## TaNiB in Pmmn
PBEsol+DMFT at 600 K with a fixed double counting, paramagnetic results
paramagnet's gap by DMFT: 0.0 eV
mass enhancement by DMFT: 1.13
electronic heat capacity coefficient γ by DMFT, per formula unit: 3.1 mJ/(mol K²)
largest instantaneous local moment along one axis by DMFT: 1.08 μB
paramagnet's largest lasting local moment along one axis by DMFT: 0.06 μB

## monoclinic scandium iridium boride Sc₂Ir₂B in P2/m, no. 10
r2SCAN results
density: 11.03 g/cm³
energy above competing phases: 95 meV/atom
cohesive energy: 6.63 eV/atom
states at Fermi level: 0.37 per eV per atom

## hexagonal BaLa₄Si₃O₁₃ in P6₃, no. 173
r2SCAN results
volume: 14 Å³/atom

## tetragonal intermetallic MoCr₂Mn₂ in I4/mmm, no. 139
r²SCAN+rVV10 results
formation energy: 0.1 eV/atom

## monoclinic titanium palladium silicide TiPd₃Si₃ in P2₁/m, no. 11
r2SCAN results
volume: 15 Å³/atom

## cubic perovskite SrTcO₃, double counting: following, bands: pbesol, kelvin: 600
PBEsol+DMFT at 600 K, paramagnetic results
paramagnet's gap by DMFT: 0.8 eV
lasting local moment by DMFT: 2.46 μB
instantaneous local moment by DMFT: 2.73 μB

## triclinic hafnium molybdenum oxide HfMo₂O₅ in P1̄, no. 2
r2SCAN results
formation energy: -2.4 eV/atom

## YCoSn in P4/nmm
r2SCAN results
bulk modulus: 76 GPa

## Cu3SF in P31c
PET-MAD, harmonic, on a structure that the potential relaxed and DFT didn't results
lowest optical phonon at Γ (negative if imaginary) by a learned potential: 58 cm⁻¹
highest phonon at Γ without the LO shift by a learned potential: 375 cm⁻¹
lowest phonon among the waves that double the cell (negative if imaginary) by a learned potential: 42 cm⁻¹
most imaginary phonon (negative, or 0 if there is none) by a learned potential: 0 cm⁻¹
top of the phonon spectrum by a learned potential: 375 cm⁻¹
mean phonon frequency by a learned potential: 185 cm⁻¹

## TaBeB in P63/mmc, (20-23) surface
r2SCAN results
surface energy: 3.6 J/m2

## orthorhombic Co₂SiO₄(101) surface in Fddd, no. 70
r2SCAN results
surface energy: 0.7 J/m2

## TiSbCO5 in C2/m
r²SCAN+U+rVV10 results
calculated band gap: 2.4 eV

## orthorhombic intermetallic Na₂Mg₃Pb₂ in Ibam, no. 72, start: HSE06
G0W0@HSE06 with spin-orbit coupling results
margin of the class by G0W0: 0.35 eV
inversion energy by G0W0 (negative if inverted): -0.35 eV
lasting inversion energy by G0W0: -0.35 eV

## orthorhombic tantalum boride Ta₃B in Pmmm, no. 47
r2SCAN results
formation energy: -0.4 eV/atom

## orthorhombic cesium iron molybdenum oxide CsFeMoO₅ in Pnma, no. 62, element: O
r2SCAN results
mean screening shift of O 1s: 1.38 eV

## monoclinic scandium gallium chromium selenide ScGa₂CrSe₆ in Cm, no. 8
r²SCAN+rVV10 results
remark: the magnetic order is undecided
largest atomic moment: 2.93 μB
magnetisation: 0.15 T
lead of parallel spins over the best other order: 0.0 meV per magnetic atom

## Th2TiWN6 in Fm-3m
HSE06 results
calculated band gap: 0.5 eV

## monoclinic intermetallic WRuIr₂Pt in P2₁/m, no. 11
r2SCAN results
formation energy: -0.2 eV/atom

## Mg4Ni2MnO8 in Pmmn
r²SCAN+U results
magnetic moment: 0.0 μB/atom

## triclinic GeSi₂P₄ in P1̄, no. 2
r²SCAN+rVV10 results
density: 3.57 g/cm³
energy above competing phases: 60 meV/atom
cohesive energy: 4.07 eV/atom
states at Fermi level: 0.10 per eV per atom

## monoclinic terbium osmium oxide TbOsO₄ in P2₁/c, no. 14
r2SCAN results
largest altermagnetic splitting: 0.17 eV
mean altermagnetic splitting: 0.032 eV
lead of the best altermagnetic order over the best other: -1.7 meV per magnetic atom

## cubic copper zinc manganese oxide Cu₂ZnMn₃O₈ in P4₃32, no. 212
HSE06+D3 results
formation energy: -1.4 eV/atom

## triclinic cobalt zinc silicide CoZn₂Si in P1, no. 1
r2SCAN results
density: 7.31 g/cm³
energy above competing phases: 49 meV/atom
cohesive energy: 3.27 eV/atom
states at Fermi level: 0.22 per eV per atom

## NaCuNi3O8 in R-3m
r²SCAN+U results
density: 4.20 g/cm³
energy above competing phases: 52 meV/atom